The O_i–C_i complex in diamond cubic Si (Fd-3m) (charge +1, Cs symmetry, local vibrational mode: the 2nd highest of 4) was studied in r²SCAN, where its harm. freq. equals 802 cm^-1, its harmonic frequency calculated in the 64-atom host supercell with one k-point equals 797 cm^-1, its ω_harm (¹²C → ¹³C at the defect's C) equals 780 cm^-1 and its harmonic wavenumber for ²⁸Si → ³⁰Si substitution at a site 1.79 Å from the C atom of the defect equals 797 cm^-1.
The band of the O-H stretch of hydrogen-bonded OH bonded to Si (the higher in wavenumber of 2 such; one mode per cell) at the reacting site before the step O-Hf(C5H5)(NMe2)2* → O-HfH(C5H5)(NMe2)* + MeN=CH2 (earlier: HfCp(NMe2)3 binds at O-H and loses NMe2 as HNMe2) on α-cristobalite SiO2(101) with 4.9 single silanols per nm² (1.6 nm² cell) was studied in PBEsol (remark: such values missed their lab check in r2SCAN+rVV10), where its harm. freq. equals 3121 cm^-1.